Computed values

crystal  space group  case  method  density of states within about 0.4 eV of the Fermi level [states/eV per atom]
Ga₆AlN₆As  R3m  at a pressure of 2 GPa  TASK  0.120